gaseous IrO, name: iridium monoxide by ωB97M-V//ωB97X-D3(BJ) (remark: a ground state's spin is unsure) → Ir 5d character of the orbital vacated on vertical ionization 100 %, RMS radius of the orbital vacated by vertical ionization 1.0 Å
gaseous IrHCl2, name: dichlorohydridoiridium by ωB97M-V//ωB97X-D3(BJ) → Ir 5d character of the orbital vacated on vertical ionization 76 %, Ir 6s character of the orbital vacated on vertical ionization 19 %, RMS radius of the orbital vacated by vertical ionization 1.2 Å
gaseous IrH(CO), name: carbonylhydridoiridium by ωB97M-V//ωB97X-D3(BJ) → Ir 5d character of the orbital vacated on vertical ionization 74 %, Ir 6s character of the orbital vacated on vertical ionization 24 %, RMS radius of the orbital vacated by vertical ionization 1.3 Å
gaseous IrCl(OH), name: chloro(hydroxo)iridium by ωB97M-V//ωB97X-D3(BJ) (remark: not a one-electron transition, so may not be a spectrum's first strong band) → Ir 5d character of the orbital vacated on vertical ionization 51 %, Ir 6s character of the orbital vacated on vertical ionization 44 %, RMS radius of the orbital vacated by vertical ionization 1.4 Å
gaseous IrH(CO)3, name: tricarbonylhydridoiridium by ωB97M-V//ωB97X-D3(BJ) → Ir 5d character of the orbital vacated on vertical ionization 79 %, Ir 6s character of the orbital vacated on vertical ionization 19 %, RMS radius of the orbital vacated by vertical ionization 1.2 Å
gaseous Ir(hfac)(C2H4), name: (ethylene)(hexafluoroacetylacetonato)iridium by ωB97M-V//ωB97X-D3(BJ) → Ir 5d character of the orbital vacated on vertical ionization 82 %, Ir 6s character of the orbital vacated on vertical ionization 12 %, RMS radius of the orbital vacated by vertical ionization 1.3 Å
gaseous Ir(hfac)(CO)2, name: dicarbonyl(hexafluoroacetylacetonato)iridium by ωB97M-V//ωB97X-D3(BJ) → Ir 5d character of the orbital vacated on vertical ionization 78 %, Ir 6s character of the orbital vacated on vertical ionization 19 %, RMS radius of the orbital vacated by vertical ionization 1.2 Å
gaseous IrF(CO), name: carbonylfluoroiridium by ωB97M-V//ωB97X-D3(BJ) → Ir 5d character of the orbital vacated on vertical ionization 61 %, F 2p character of the orbital vacated on vertical ionization 22 %, O 2p character of the orbital vacated on vertical ionization 10 %, C 2p character of the orbital vacated on vertical ionization 5 %, RMS radius of the orbital vacated by vertical ionization 1.6 Å
gaseous IrF5, name: iridium pentafluoride by ωB97M-V//ωB97X-D3(BJ) → Ir 5d character of the orbital vacated on vertical ionization 54 %, F 2p character of the orbital vacated on vertical ionization 45 %, RMS radius of the orbital vacated by vertical ionization 1.5 Å
gaseous IrCl3Br, name: bromotrichloroiridium by ωB97M-V//ωB97X-D3(BJ) (remark: a ground state's spin is unsure) → Ir 5d character of the orbital vacated on vertical ionization 46 %, Cl 3p character of the orbital vacated on vertical ionization 28 %, Br 4p character of the orbital vacated on vertical ionization 20 %, Ir 6s character of the orbital vacated on vertical ionization 6 %, RMS radius of the orbital vacated by vertical ionization 1.9 Å
gaseous IrH(CO)4, name: tetracarbonylhydridoiridium by ωB97M-V//ωB97X-D3(BJ) → Ir 5d character of the orbital vacated on vertical ionization 48 %, C 2p character of the orbital vacated on vertical ionization 19 %, O 2p character of the orbital vacated on vertical ionization 15 %, C 2s character of the orbital vacated on vertical ionization 12 %, residual weight of the vertically ionized orbital after projecting out the occupied free-atom shells 5 %, RMS radius of the orbital vacated by vertical ionization 1.8 Å